GGA-PBEsol gives In4Bi in P-3m1 (-0.8% uniaxial strain along [1-100]) an average DOS within approximately ±0.2 eV of the Fermi level of 0.432 states/eV per atom, an energy relative to the unstrained structure of 0.167 meV/atom and a uniaxial tensile stress (negative in compression) of -0.191 GPa.
LDA gives monoclinic Ru₂Mo₂CN in Pm an average DOS within approximately ±0.2 eV of the Fermi level of 0.540 states/eV per atom.